{"formula": "trigonal C1 V2", "sg": "P3̄m1", "case": "ε_[0001] = +2%, uniaxial", "xc": "r²SCAN", "lowest optical phonon at the zone centre (negative if imaginary) [cm⁻¹]": 213.8}